At the r2SCAN+rVV10 with HSE06 band edges level, Pm-3n Nb3Ge(100) on I4/mmm Ca4P2O(001) (remark: this method failed a lab check: a barrier's change between two metals on one substrate) shows a Schottky barrier Φn of 0.285 eV and a Schottky barrier Φp of 1.75 eV.
At the r2SCAN+rVV10 with HSE06 band edges level, the orthorhombic TiSi(110)/cubic K2S(110) interface (remark: this method failed a lab check: a barrier's change between two metals on one substrate) shows a Schottky barrier Φn of 0.788 eV and a Schottky barrier Φp of 2.57 eV.
According to r2SCAN+rVV10 with HSE06 band edges, Fm-3m Ag(100) on Pnma SrZrO3(010) (remark: this method failed a lab check: a barrier's change between two metals on one substrate) has a Schottky barrier Φn of 1.82 eV and a Schottky barrier Φp of 3.48 eV.
At the r2SCAN+rVV10 with HSE06 band edges level, the cubic HoAs(100)/cubic ScF3(100) interface (remark: this method failed a lab check: a barrier's change between two metals on one substrate; 4f levels left out) shows a Schottky barrier Φn of 0.807 eV and a Schottky barrier Φp of 7.99 eV.
According to r2SCAN+rVV10 with HSE06 band edges, Fm-3m Ag(110) on C2/m Ga2O3(100) (remark: this method failed a lab check: a barrier's change between two metals on one substrate) has a Schottky barrier Φn of 0.234 eV and a Schottky barrier Φp of 3.93 eV.
According to r2SCAN+rVV10 with HSE06 band edges, the cubic Fe(110)/trigonal MgO2H2(0001) interface, fit 2 (remark: this method failed a lab check: a barrier's change between two metals on one substrate) has a Schottky barrier Φn of 4.71 eV and a Schottky barrier Φp of 1.83 eV.
At the r2SCAN+rVV10 with HSE06 band edges level, Ca2N/GeSe monolayer (remark: the sheet didn't stay whole; this method failed a lab check: a barrier's change between two contacts, against spectra) shows a Schottky barrier Φn of 0.799 eV and a Schottky barrier Φp of 1.07 eV.
At the r2SCAN+rVV10 with HSE06 band edges level, the cubic Au(111)/SnSe(100) (Pnma) interface (remark: this method failed a lab check: a barrier's change between two metals on one substrate) shows a Schottky barrier Φn of 0.618 eV and a Schottky barrier Φp of 0.365 eV.
According to r2SCAN+rVV10 with HSE06 band edges, the cubic FeNi3(110)/hexagonal AlN(11-20) interface (remark: this method failed a lab check: a barrier's change between two metals on one substrate) has a Schottky barrier Φn of 3.14 eV and a Schottky barrier Φp of 2.51 eV.
At the r2SCAN+rVV10 with HSE06 band edges level, the cubic CoAl(100)/cubic CaS(100) interface (remark: this method failed a lab check: a barrier's change between two metals on one substrate) shows a Schottky barrier Φn of 0.681 eV and a Schottky barrier Φp of 2.71 eV.
Experiment gives NiSi2 on Si a Schottky barrier for electrons of 0.65 eV (film, (100) face, n-type, epitaxial, 7-fold {111}A interface) and a Schottky barrier for holes of 0.45 eV (single crystal, film, (100) face, epitaxial, fully faceted, 7-fold type A {111} facets). According to r2SCAN with HSE06 band edges, Si(111) covered by NiSi2 has a Schottky barrier Φn of 0.608 eV and a Schottky barrier Φp of 0.511 eV.
At the r2SCAN with HSE06 band edges level, InAlAs2(001) covered by GdSi (remark: this method failed a lab check: a barrier's change between two contacts on one III–V crystal; this method failed a lab check: a barrier's change between two nitrides or other such compounds on Si or Ge; 4f levels left out) shows a Schottky barrier Φn of 0.253 eV and a Schottky barrier Φp of 1.11 eV.
According to r2SCAN+rVV10 with HSE06 band edges, the Ta(110)/CaTiO3(100) (orthorhombic perovskite structure) interface has a Schottky barrier Φn of 0.0157 eV.
At the r2SCAN+rVV10 with HSE06 band edges level, the W(110)/MgTiO3(10−14) (ilmenite structure) interface shows a Schottky barrier Φn of 0.992 eV.
At the r2SCAN+rVV10 with HSE06 band edges level, Tl(0001)/MoSSe monolayer (S side down) (remark: this method failed a lab check: a barrier's change between two contacts, against spectra) shows a Schottky barrier Φn of 0.176 eV and a Schottky barrier Φp of 1.77 eV.
According to r2SCAN+rVV10 with HSE06 band edges, the hexagonal Cd(0001)/orthorhombic MgSiN2(010) interface (remark: this method failed a lab check: a barrier's change between two metals on one substrate) has a Schottky barrier Φn of 2.66 eV and a Schottky barrier Φp of 2.93 eV.